{"formula": "periclase (magnesium oxide)", "case": "B–Al defect pair (B_Mg–Al_Mg), charge +1, spin 1/2, about Cs symmetry, nucleus: O with 1 Al at 1.91 Å and 4 Mg at 1.99 to 2.17 Å, 2.76 Å from the atom with the most spin, mean of 2 alike", "xc": "DD-PBE0 on HSE06 geometries", "remark": "the sign means little, as η is near 1", "quadrupole coupling eQVzz/h of ¹⁷O [MHz]": -2.61}
{"formula": "hexagonal tantalum diboride", "sg": "P6/mmm", "case": "vacancy-assisted Au migration, replacing tantalum, with a tantalum-site vacancy as its partner", "xc": "PBEsol on r2SCAN geometries", "remark": "not checked against measurements", "solute-vacancy binding energy (positive if they attract) [eV]": 0.97}
{"formula": "outward migration of phosphorus at the Rh(211) stepped surface", "case": "1.4 P atoms/nm², from the most stable site 2.15–4.3 Å below the surface to the most stable surface site", "xc": "BEEF-vdW on rescaled rev-vdW-DF2 geometries", "remark": "not checked against measurements; a host atom moved far off its site; metastable, as a structure with a displaced host atom lies lower; a lower route may have been missed; not the effective barrier, as the route passes a lower minimum that would trap the atom", "energy of the saddle point relative to the starting site (without zero-point energy) [eV]": 0.52}
{"formula": "hydroxyl-covered (0001) face of alpha-Al2O3 bearing 15.3 bridged OH groups per square nanometre", "case": "C atom (in C4H12N2Sb; bonded to 3 H and N; one of 4 alike) of the adsorbed product of the step O-H* + Sb(NMe2)3 → O-Sb(NMe2)2* + HNMe2, 0.73 nm⁻² coverage", "xc": "PBEsol ΔSCF on r2SCAN+rVV10 geometries", "remark": "not checked against measurements; the product may have lower forms; less sure, as electrons probably drifted into a level that the hole pulls down", "core-level C 1s binding-energy shift (relative to C bonded to 3 H and N in gaseous Sb(NMe2)3) [eV]": -0.79}